Computed values

rutile (TiO2), defect pair of F replacing O and F replacing O, charge 0, spin 1, about C2 symmetry, nucleus: Ti with 6 O at 2.00 to 2.03 Å, with the most spin, mean of 2 alike by HSE => net spin on the atom (in its Voronoi cell) 0.715 electrons, net s spin on the atom (in its PAW sphere) 0.007 electrons, net p spin on the atom (in its PAW sphere) 0.006 electrons, net d spin on the atom (in its PAW sphere) 0.696 electrons